* monoclinic C₄H₃N₃O₄ in P2₁/c, No. 14: r2SCAN+rVV10 energy of formation -0.42 eV per atom
* monoclinic Na₃Ho₂SbSe₆ in C2/m, No. 12: r2SCAN+rVV10 energy of formation -1.57 eV per atom
* orthorhombic CH₃KN₂O in Pbca, No. 61: r2SCAN+rVV10 energy of formation -0.74 eV per atom
* tetragonal MnAl₂Po₄ in I4̄2m, No. 121: r2SCAN+rVV10 energy of formation -0.27 eV per atom